lone Fe adatom on stepped Pt(111) at the B step (triangular microfacet) by RPBE (remark: the same calculation in r2SCAN+rVV10 missed its lab check on metal adatoms; the program warned about an electronic state) => adsorption energy at the step's foot, from the free atom (negative if bound) -4.365 eV
Pd monomer at an A step (square microfacet) on Zn(0001) by r2SCAN+rVV10 (remark: this method missed its lab check on metal adatoms; the adatom is metastable, as it's lower once it enters or rearranges the surface) => adsorption energy at the step's foot, from the free atom (negative if bound) -4.595 eV
lone Mo adatom on stepped Mg(0001) at the B step (triangular microfacet) by r2SCAN+rVV10 (remark: this method missed its lab check on metal adatoms; the adatom is metastable, as it's lower once it enters or rearranges the surface; functionals disagree on its spin) => adsorption energy at the step's foot, from the free atom (negative if bound) -2.572 eV
Ag monomer at an A step (square microfacet) on Au(111) by RPBE (remark: the same calculation in r2SCAN+rVV10 missed its lab check on metal adatoms) => adsorption energy at the step's foot, from the free atom (negative if bound) -2.026 eV
Sn monomer at an A step (square microfacet) on Re(0001) by r2SCAN+rVV10 (remark: this method missed its lab check on metal adatoms) => adsorption energy at the step's foot, from the free atom (negative if bound) -5.471 eV